DFT results

1. Fe₈Sn (I4/mmm), (001) facet, 5.3 Å film: LDA net magnetization 2.13 μB per atom
2. TiMnSb (P4/nmm), (001) facet, 6.0 Å film: PBEsol+DMFT calculated band gap 0.00 eV
3. AlB₂N₂P (I4̄m2), (100) facet, 8.9 Å film: HSE EA 3.50 eV
4. RhCu3 (I4/mmm), Ag substituting for Cu (site 1 of 2), 1 in 24: r²SCAN substitutional energy 0.58 eV
5. Ba₆PdN (C2/m), neutral hydrogen interstitial defect (Hᵢ), 32-atom cell, from the pure elements: SG4 (remark: doubtful: it includes the strain energy of another functional's geometry) defect formation energy -0.61 eV
6. Mg₂CrAl₃S₈ (R3̄m): PBEsol+DMFT long-time d-shell moment in the paramagnet (maximum over sites) 3.164 Bohr magnetons, largest instantaneous d-shell moment m_inst 3.358 Bohr magnetons
7. FeCoNi₂ (P3̄m1), (101̄0) facet, 8.5 Å film: MEAM (force field) surface energy per unit area 1.84 J/m2
8. Nb₃W₄Mo (P4mm): HSE (remark: doubtful: it includes the strain energy of another functional's geometry) E_f -0.03 eV/atom
9. GaAlBP₃ (P1): r²SCAN Hill shear modulus 73.37 GPa, polycrystalline Young's modulus (Hill) 179.1 GPa, Poisson's ratio (Voigt–Reuss–Hill average) 0.220, speed of sound (longitudinal, polycrystalline) 7.957 km/s, shear sound speed (polycrystalline) 4.766 km/s, Debye temperature Θ_D from the average sound velocity 608.5 K
10. AuGaBrI3 (P1), sheet, 2 layers: LDA electron effective mass m* 1.98 m_e
11. CdSn₃Te₄ (P4/mmm), copper substituting for tin (Cu_Sn) (site 1 of 2), 1 in 12: r²SCAN (remark: doubtful: the cells may differ in a second way, such as a distortion that only some of them made, so their differences needn't come from the stated change) cell parameter a 4.491 Å, lattice constant c 12.44 Å, relative change in mean atomic volume 0.604 %
12. dehydroxylated pyrophyllite (Al₂Si₄O₁₁) (P1̄), free-standing 2D crystal, 2 layers: HSE06+D3 EA 1.91 eV